First-principles data

clean TiN(100), Ti atom (in C9H21O3Ti; bonded to 3 O, and to N of the surface) of the adsorbed product of the step Ti(OiPr)4 → Ti(OiPr)3* + OiPr*, surface concentration Γ = 0.86 nm⁻² by PBEsol ΔSCF on r²SCAN+rVV10 geometries (remark: its lab check passed, but had no case like this; not fully relaxed in its magnetic state; the product may have lower forms; less sure for a transition metal in a compound) → binding energy offset of the titanium 2p3/2 photoemission peak from the substrate's own peak 0.04 eV
bare (101) surface of anatase TiO2, surface Ti atom (bonded to 5 O, and to Cl of the adsorbate; 0.8 Å below the adsorbate-free surface's top heavy atom) beside intact adsorbed HCl, surface concentration Γ = 0.86 nm⁻² by HSE06 ΔSCF on r²SCAN+rVV10 geometries (remark: its lab check passed, but had no case like this; less sure for a transition metal in a compound) → binding energy offset of the titanium 2p3/2 photoemission peak from the substrate's own peak -0.09 eV
clean Cu(111), Ti atom (bonded to 4 N, and to Cu of the surface) of intact adsorbed Ti(NMe2)4, surface concentration Γ = 0.67 nm⁻² by RPBE ΔSCF on r²SCAN+rVV10 geometries (remark: not checked against measurements; less sure for a transition metal in a compound) → core-level Ti 2p3/2 binding-energy shift (relative to Ti bonded to 4 N in gaseous Ti(NMe2)4, after adding the adsorbate-free surface's work function) -0.36 eV
clean C54-TiSi2(001), surface Ti atom (bonded to 8 Si, and to O and C of the adsorbate; 0.1 Å above the adsorbate-free surface's top heavy atom) beside reacted Co(CO)3(NO) (split into C3CoO3 (on Si and Ti), N (on Si and Ti) and O (on Si and Ti)), surface concentration Γ = 0.64 nm⁻² by r²SCAN ΔSCF on r²SCAN+rVV10 geometries (remark: its lab check passed, but had no case like this; the thin slab distorts; the surface is metastable, as it has a lower form; other products may be lower) → binding energy offset of the titanium 2p3/2 photoemission peak from the substrate's own peak 0.70 eV, initial-state contribution to the substrate-referenced titanium 2p3/2 binding-energy shift 0.98 eV, final-state contribution to the Ti 2p3/2 core-level shift relative to the substrate peak -0.28 eV
hydroxylated bixbyite In2O3(111), with 3.4 bridging OH per nm², Ti atom (in C6H18N3Ti; bonded to 3 N, and to O of the surface) of the adsorbed product of the step O-H* + Ti(NMe2)4 → O-Ti(NMe2)3* + HNMe2, coverage 0.56 per nm² by HSE06 ΔSCF on r²SCAN+rVV10 geometries (remark: not checked against measurements; the product may have lower forms; less sure for a transition metal in a compound) → core-level Ti 2p3/2 binding-energy shift (relative to Ti bonded to 4 N in gaseous Ti(NMe2)4) -0.10 eV
(111) surface of iridium with 25% of its fcc hollows occupied by oxygen in a 2×2 superstructure, Ti atom (bonded to 4 O, and to O of the surface) of intact adsorbed Ti(OMe)4, surface concentration Γ = 0.98 nm⁻² by PBEsol ΔSCF on r²SCAN+rVV10 geometries (remark: not checked against measurements; a bond of the surface opens; less sure for a transition metal in a compound) → core-level Ti 2p3/2 binding-energy shift (relative to Ti bonded to 4 O in gaseous Ti(OMe)4, after adding the adsorbate-free surface's work function) -0.94 eV
chlorinated α-Al2O3(0001), with 5.1 terminal Cl and 5.1 bridging OH per nm², Ti atom (in C9H21O3Ti; bonded to 3 O, and to 3 O of the surface) of the adsorbed product of the step O-H* + Ti(OiPr)4 → O-Ti(OiPr)3* + iPrOH, coverage 0.73 per nm² by PBEsol ΔSCF on r²SCAN+rVV10 geometries (remark: not checked against measurements; the product may have lower forms; less sure, as electrons probably drifted into a level that the hole pulls down; less sure for a transition metal in a compound) → core-level Ti 2p3/2 binding-energy shift (relative to Ti bonded to 4 O in gaseous Ti(OiPr)4) 2.26 eV
clean Co(0001), Ti atom (in Cl3Ti; bonded to 3 Cl, and to 2 Co of the surface) of the adsorbed product of the step TiCl4 → TiCl3* + Cl*, surface concentration Γ = 1.19 nm⁻² by r²SCAN ΔSCF on r²SCAN+rVV10 geometries (remark: not checked against measurements; the product may have lower forms; about the mean of a spin-split line; less sure for a transition metal in a compound) → work-function-corrected Ti 2p3/2 binding energy shift vs. Ti with 4 bonded Cl neighbours in TiCl4 vapour (Φ of the adsorbate-free surface added) -5.51 eV, initial-state Ti 2p3/2 binding energy shift (vs. Ti bound to 4 Cl in gaseous TiCl4, work function of the adsorbate-free surface added) -1.41 eV, final-state (FS) term of the Ti 2p3/2 CLS (ref. Ti bound to 4 Cl in TiCl4 gas, adsorbate-free surface WF added) -4.10 eV
hydroxylated monoclinic ZrO2(-111), with 4.5 bridging OH per nm², Ti atom (in C6H18N3Ti; bonded to 3 N, and to 2 O of the surface) of the adsorbed product of the step O-H* + Ti(NMe2)4 → O-Ti(NMe2)3* + HNMe2, coverage 0.75 per nm² by r²SCAN ΔSCF on r²SCAN+rVV10 geometries (remark: not checked against measurements; the product may have lower forms; less sure for a transition metal in a compound) → core-level Ti 2p3/2 binding-energy shift (relative to Ti bonded to 4 N in gaseous Ti(NMe2)4) 0.23 eV, initial-state part of the Ti 2p3/2 shift (relative to Ti bonded to 4 N in gaseous Ti(NMe2)4) 1.15 eV, final-state (screening) part of the Ti 2p3/2 shift (relative to Ti bonded to 4 N in gaseous Ti(NMe2)4) -0.92 eV
amorphous HfO2 with 6.7 F per nm², Ti atom (bonded to 4 Cl, and to O and F of the surface) of intact adsorbed TiCl4, coverage 0.84 per nm² by HSE06 ΔSCF on r²SCAN+rVV10 geometries (remark: not checked against measurements; one small patch, and a learned potential made the glass; the surface is metastable, as it has a lower form; a bond of the surface opens; less sure, as electrons probably drifted into a level that the hole pulls down; less sure for a transition metal in a compound) → Ti 2p3/2 chemical shift referenced to the titanium atom bonded to 4 Cl in the free TiCl4 molecule -1.20 eV